{"formula": "delta′-strontium metasilicate", "sg": "P21/c, No. 14", "xc": "DFT (r2SCAN)", "total magnetic moment per atom [μB per atom]": 0.00}
{"formula": "SrPd3As2", "sg": "C2/m, No. 12", "xc": "DFT (r2SCAN)", "bulk modulus B0 [GPa]": 102}
{"formula": "GaAl7P8", "sg": "F-43m", "xc": "r2SCAN+rVV10", "atomic volume [Å³/atom]": 20.4}
{"formula": "Hg3BeTe4", "sg": "P-43m, No. 215", "xc": "hybrid DFT (HSE06)", "theoretical energy gap [eV]": 0.85}